Simulation summary

Task: estimate the r²SCAN result for a Ga atom (neighbours O at 1.80, 1.86 and 1.87 Å; H at 1.60 Å; nearest metal In at 2.95 Å; 1.6 Å from the defect) at interstitial H (charge -1; as H on metal; nearest metals Ga at 1.6 Å, Zn at 1.8 Å, Zn at 2.9 Å, Zn at 3.2 Å and Zn at 3.3 Å) in amorphous InGaZnO4 (a-InGaZnO4) (remark: not checked against measurements; a learned potential made the glass; the structure isn't a minimum in HSE06; usually not the lowest form at this charge; without the cell's charged background, about 0.2 eV higher per unit of positive charge; with the core hole its sign may differ).
Answer: initial-state chemical shift of the Ga 1s binding energy from its mean in the defect-free film 0.17 eV and change in the atom's initial-state Ga 1s binding energy on introducing the defect 0.23 eV